Simulation summary

compound	symmetry	case	method	highest PBEsol+U+V on-site magnetic moment [μB]
Al2O4V	#74	element: V	PBEsol+U+V (U and V by linear response)	2.19
Fe2LiMnO4	#1	element: Fe	PBEsol+U+V (U and V by linear response)	4.18
FOTi	#31	element: Ti	PBEsol+U+V (U and V by linear response)	0.68
Fe4(OH)3Br5	P1	element: Fe	PBEsol+U+V (U and V by linear response)	3.42